DFT results

RPBE ΔSCF on r²SCAN+rVV10 geometries run on pristine W(110), surface W atom (bonded to 10 W, and to C and O of the adsorbate; 0.1 Å above the adsorbate-free surface's top heavy atom; one of 3 alike) beside the adsorbed product of the step Ru(dmbd)(CO)3 → Ru(dmbd)(CO)2* + CO* (dmbd = 2,3-dimethylbutadiene), areal coverage of 0.88 per square nanometer (remark: its lab check passed, but had no case like this; the product may have lower forms) finished: W 4f7/2 core-level binding energy relative to E_F (calibrated against one experimental peak) = 31.33 eV, W 4f7/2 BE shift from the substrate signal = -0.06 eV